Calculated properties

1. TaTi2O6 in P-31m, No. 162: PBEsol+SOC density of states within about 0.2 eV of the Fermi energy 0.614 states/eV per atom, largest single-site spin moment (m_max) 0.227 Bohr magnetons, maximum absolute site-resolved orbital moment m_orb 0.019 Bohr magnetons
2. Ta4RhCo in P4/mcc, Al substituting for Co, 1 in 4: HISS density of states within about 0.4 eV of the Fermi energy 0.597 states/eV per atom
3. Co2Pt3 in I4/mmm, No. 139, (110) slab, 7.6 Å thin film: r²SCAN (remark: doubtful: it includes the strain energy of another functional's geometry) surface energy σ 2.19 J m-2
4. W4MoO12 in I4/mmm, No. 139, Ta substitutional on W (Ta_W), sublattice concentration 1/8: GGA-PBEsol density of states within about 0.4 eV of the Fermi energy 0.364 states/eV per atom, near-E_F spin polarization -11.88 %, largest single-site spin moment (m_max) 0.977 Bohr magnetons